Simulation summary

## amorphous Si57Al43 oxide
r²SCAN results
remark: a learned potential made the glass
static relative permittivity εr: 5.32

## a-Ti22.7Nb6.3Bi4O67.1
r²SCAN results
remark: a learned potential made the glass
static relative permittivity εr: 28.7

## a-GeSbSe (atomic ratio Ge:Sb:Se = 8:30:62)
r²SCAN results
remark: a learned potential made the glass
static relative permittivity εr: 18.7

## amorphous B70Na30 oxide
r²SCAN results
remark: a learned potential made the glass
static relative permittivity εr: 5.38

## a-Zr22.3Ti11O66.7
r²SCAN results
remark: a learned potential made the glass
static relative permittivity εr: 25.4

## a-Si24.4Mg15.6O51N9
r²SCAN results
remark: a learned potential made the glass
static relative permittivity εr: 6.65

## a-Si24.5Al6.8Na6.4O62.3
r²SCAN results
remark: a learned potential made the glass
static relative permittivity εr: 4.94

## a-In28.3Zn9Sn3.7O58.9
r²SCAN results
remark: a learned potential made the glass
static relative permittivity εr: 16.2

## a-La18.7Zr13.4Sc5.2O62.7
r²SCAN results
remark: a learned potential made the glass
static relative permittivity εr: 24.7

## a-Si37.8O35.5N26.7
r²SCAN results
remark: a learned potential made the glass
static relative permittivity εr: 5.69

## a-GeTeS (atomic ratio Ge:Te:S = 35:50:15)
r²SCAN results
remark: a learned potential made the glass
static relative permittivity εr: 21.7

## a-B16.5Na14.8Si12.2O56.5
r²SCAN results
remark: a learned potential made the glass
static relative permittivity εr: 5.38

## amorphous Ge28Se50Te22
r²SCAN results
remark: a learned potential made the glass
static relative permittivity εr: 11.7

## a-Ta13.4Ti9Hf7.2Zr1.6O68.9
r²SCAN results
remark: a learned potential made the glass
static relative permittivity εr: 21.1

## a-La19Ti14.6Ge2.9O63.5
r²SCAN results
remark: a learned potential made the glass
static relative permittivity εr: 22.3

## a-La17.1Nb16.4O66.6
r²SCAN results
remark: a learned potential made the glass
static relative permittivity εr: 24.1